ZrTe2 (P-3m1) by PBE+D3(BJ) => near-Fermi-level density of states (DOS, window half-width ≈ 0.2 eV) 0.337 states/eV per atom, average Fermi velocity 5.362 10⁵ m/s
Au3CuIn2, (110)-oriented film, about 8 Å thick, with Ga for the outermost In by DFT (LDA) => near-Fermi-level density of states (DOS, window half-width ≈ 0.2 eV) 0.361 states/eV per atom